crystal  space group  theory  calculated lowest direct bandgap [eV]
ZnCu2GeTeSe3  #8  PBEsol0  1.180